DFT results

HSE06 hybrid DFT predicts that a missing Mo atom paired with a H interstitial defect (v_Mo–H_i) in 2H-molybdenum(IV) sulfide (2H structure with measured lattice constants, Cs-symmetric defect in charge state -3) (remark: the structure may be metastable in r2SCAN) has a length of the defect's H-S bond of 1.351 Å.